DD-RSH-CAM run on stibnite Sb2S3 (Pnma), Ge on Sb's site, on the 4c site with 5 S neighbours at a mean 2.70 Å finished: r_min(Ge–S), charge state q = +1 = 2.19 Å, off-center distance of the Ge dopant, charge state +1 = 0.99 Å, r_min(Ge–S), charge state q = -1 = 2.38 Å, off-center distance of the Ge dopant, charge state -1 = 0.03 Å
DFT (r2SCAN) run on Zn4SeS3 (P-43m), Ge_{Zn}, an ordered alloy finished: r_min(Ge–S), charge state q = +2 = 2.26 Å, off-center distance of the Ge dopant, charge state +2 = 0.05 Å